First-principles data

Q: What does r2SCAN+rVV10 give for SnNb2O7 in P21/c?
A: The formation energy per atom is -2.6 eV per atom.

Task: estimate the r2SCAN meta-GGA result for LiMn₂Zn in F-43m.
Answer: formation energy per atom 0.0 eV per atom